First-principles data

1. Li2NbO3 (space group Immm): r²SCAN computed band gap 0.00 eV
2. AgCd2InSe4 (space group Cm): M11 computed band gap 5.23 eV
3. Al4N3P (space group Amm2): HSE06 (remark: doubtful) computed band gap 0.21 eV
4. LiAgCu4Ga2S8 (space group Amm2), -1% biaxial strain in the (010) plane: PBEsol computed band gap 0.00 eV
5. HgBr2 (space group Cmc21), at 3 gigapascals: HSE06@PBE computed band gap 2.59 eV; vs experiment: HgBr2 (Cmc21) at ambient pressure: band gap 3.6 eV
6. W3Ag2Ni (space group P4/mmm): HSE06 computed band gap 0.00 eV
7. WMo3S7Te (space group P3m1): PBEsol+DMFT computed band gap 0.31 eV
8. ZnSbAs (space group P3m1), (0001)-plane biaxial strain: -1.5%: LAK computed band gap 0.00 eV